{"formula": "niobium trialuminide (NbAl₃)", "sg": "I4/mmm", "case": "Mg_Al, most stable of the symmetry-inequivalent sites", "xc": "r2SCAN", "remark": "not checked against measurements", "solution energy of Mg relative to bulk Mg and bulk Al [eV]": 0.92}
{"formula": "polar orthorhombic (Pca21) HfO2 with La on 12.5% of the cation sites and Mo on 6.25% of the cation sites", "case": "stress-free, one quasi-random Hf26La4Mo2O64 cell", "xc": "LDA", "remark": "not checked against measurements; uncertain, as one strain is very soft", "B_VRH [GPa]": 199, "Hill-averaged shear modulus [GPa]": 89}
{"formula": "isolated Ge adatom on the bare MgO(100) surface", "xc": "r2SCAN+rVV10", "shortest interatomic distance to O at the equilibrium adsorption site (lowest in energy) [angstrom]": 2.00, "vertical distance above the outermost atom of the clean surface, at the minimum-energy site [angstrom]": 2.08, "Bader charge q in the most favorable site [e]": -0.15, "magnitude of the adatom's Hirshfeld magnetic moment (spin only) at the lowest-energy site [μB]": 1.38}
{"formula": "gaseous Fe(CO)4(SMe2)", "case": "name: tetracarbonyl(dimethyl sulfide)iron", "xc": "binary-encounter-Bethe (BEB) theory on G0W0 levels//ωB97X-D3(BJ)", "remark": "not checked against measurements", "total electron impact ionisation cross-section at 8 eV [Å²]": 0.102, "total electron impact ionisation cross-section at 10 eV [Å²]": 0.675, "total electron impact ionisation cross-section at 12 eV [Å²]": 1.46, "total electron impact ionisation cross-section at 15 eV [Å²]": 2.86, "total electron impact ionisation cross-section at 20 eV [Å²]": 7.66, "total electron impact ionisation cross-section at 30 eV [Å²]": 15.7}
{"formula": "wurtzite AlN alloyed with Y at 33.3% of the cation sites", "case": "(0001)-oriented film at -3% biaxial strain, single Al₃₂Y₁₆N₄₈ special quasirandom structure, lowest unconstrained polarization-switching path found for 48 formula units", "xc": "r2SCAN", "remark": "not checked against measurements; the path passes a structure below both polar states", "energy barrier to polarisation reversal, ΔEb [meV per formula unit]": 14.1}
{"formula": "ZnEt2 adsorbed on fluorinated α-Al2O3(1-102), with 8.2 terminal F and 8.2 bridging F per nm²", "case": "coverage 0.82 per nm², reacted: split into ZnC2H5 (on F) and C2H5 (on Al), 1 Zn-C bond opened", "xc": "RPBE-D3//r2SCAN+rVV10", "remark": "not checked against measurements; the surface is metastable, as it has a lower form; other products may be lower", "E_ads for reactive adsorption from the gas phase (negative if exothermic) [eV]": -2.16}
{"formula": "zircon-type ZrSiO₄", "case": "Sr_Zr, chemical potentials referenced to the elemental phases", "xc": "r2SCAN with HSE06 band edges", "remark": "not checked against measurements", "midgap formation energy [eV]": 4.64, "favored charge state for the Fermi level at the gap center [e]": -2}
{"formula": "additional N atom in a-TaC", "case": "average over structural realizations", "xc": "r2SCAN on a learned potential's geometries", "remark": "a learned potential made the glass; too high, as those sites weren't relaxed in DFT", "median relative energy of the remaining sites above the ground-state site [eV]": 3.56}
{"formula": "monoclinic hafnium oxide", "sg": "P2₁/c", "case": "Ir_Hf, charge +2, spin 3/2, about C1 symmetry, nucleus: O with 1 Ir at 1.99 Å and 3 Hf at 2.21 to 2.40 Å, 1.99 Å from the atom with the most spin", "xc": "HSE06", "remark": "the ground state is unsure", "¹⁷O principal hyperfine coupling constant (smallest in magnitude) [MHz]": 4.06, "¹⁷O HFC principal value Aii (second largest in magnitude) [MHz]": -4.63, "oxygen-17 hyperfine interaction tensor eigenvalue farthest from zero [MHz]": -13.1, "core-polarization contribution to the ¹⁷O isotropic hyperfine coupling constant [MHz]": 5.56}
{"formula": "gaseous HOBr", "case": "name: hypobromous acid", "xc": "G0W0@ωB97X-D3(BJ)//ωB97X-D3(BJ)", "remark": "not checked against measurements", "electron binding energy of occupied level 6, numbered downward from the highest with degenerate levels taken together [eV]": 24.7, "electron binding energy of occupied level 7, numbered downward from the highest with degenerate levels taken together [eV]": 32.5}
{"formula": "reaction 3 MoO2Cl2(g) + 4 NH3(g) → Mo(s) + 2 MoOCl3(g) + 2 H2(g) + 2 N2(g) + 4 H2O(g)", "xc": "CCSD(T) with measured sublimation enthalpies", "ΔrH(298 K) [eV]": 1.30}
{"formula": "V_O defect in amorphous In-Ga-Zn oxide, In/Ga/Zn = 2/1/1", "case": "sample #2, 171 atoms", "xc": "HSE06 (relaxed in HSE06)", "remark": "a learned potential made the glass; not checked against measurements; the RPA puts such levels lower in energy", "energy of the conduction band minimum relative to the (+2/0) transition level, between each charge state's most favourable site [eV]": -0.42}
{"formula": "amorphous Ga-Zn oxide (Ga:Zn = 5:1)", "case": "Ga atom (with a share of the trapped electrons; neighbours O at 1.86, 1.94 and 1.94 Å; nearest metal Ga at 2.54 Å; 4.01 Å from the defect) at interstitial H (charge -1; as a hydroxyl; nearest metals Ga at 2.3 Å, Ga at 2.3 Å, Zn at 3.0 Å, Ga at 3.0 Å and Ga at 3.1 Å)", "xc": "HSE06 on r2SCAN geometries", "remark": "such values missed their lab check; a learned potential made the glass; the structure isn't a minimum in HSE06; metals trap two of the electrons", "C_Q (e²qQ/h) of ⁷¹Ga [MHz]": -25.5, "asymmetry ηQ of the quadrupole coupling tensor": 0.53}
{"formula": "initial complex formed between Ta(CH₃O)₂I₃ and CH₃OH in the gas phase before protolytic cleavage to Ta(CH₃O)₃I₂ and HI", "case": "2S+1 = 1", "xc": "ωB97M-V//ωB97X-D3(BJ)", "remark": "not checked against measurements", "H_rel (298 K, separated reactants as zero) [kJ/mol]": -81.9}
{"formula": "breaking of the Si-N bond of Si(SiH₃)₃-NHSiH₃ by HF in water (silicon-rich nitride cluster model)", "case": "with 3 extra explicit water molecules and 1 M etchant, via an associative route", "xc": "ωB97M-V/C-PCM//B3LYP-D4", "remark": "this method missed its lab check; the change with temperature is unreliable; ωB97M-V's Si-N barriers are far below those from measured etch rates", "base-10 logarithm of the per-bond Eyring rate in s⁻¹ at 80 °C and an etchant concentration of 1 mol L⁻¹": 2.3}
{"formula": "cubic indium oxide", "case": "V_In–W_In center, charge +1, spin 1/2, on the In site with 6 O at a mean 2.18 Å and the In site with 6 O at a mean 2.19 Å, about C1 symmetry, nucleus: O with 4 In at 2.16 to 2.22 Å, 2.66 Å from the atom with the most spin", "xc": "PBEsol on HSE06 geometries", "remark": "this charge is never the stable one; the sign means little, as η is near 1", "¹⁷O nuclear quadrupole coupling e²Qq/h [MHz]": -1.42}